Simulation summary

Calculations on hexagonal CoSe with r²SCAN yield a maximum on-site magnetic moment of 1.54 μB, a saturation magnetic polarisation J_s of 0.53 T, a magnitude of the spin polarization at the Fermi level of 6 % and a ferromagnetic stabilization energy relative to the lowest competing magnetic order of 12.7 meV per magnetic atom.